Calculated properties

crystal, space group, case, theory, remark, substitutional energy [eV]
CrTa2NbC4, R3m, "Zr substituting for Nb, 1 in 4", PET-OMat-S (machine-learned potential), -, -0.92
MnGa₅, "I4/mcm, no. 140", "substitutional germanium impurity at the gallium site (9-fold site), 1 in 20", DFT-HSE06, doubtful: it includes the strain energy of another functional's geometry, 0.32
Ag₂O₃, "Fdd2, no. 43", "substitutional bismuth impurity at the silver site, 1 in 12", SOGGA, doubtful: it includes the strain energy of another functional's geometry, -2.58
K₂NaFeO₃, "Cmme, no. 67", "substitutional fluorine impurity at the oxygen site (next to 1 Fe), 1 in 12", DFT-r2SCAN, -, -1.05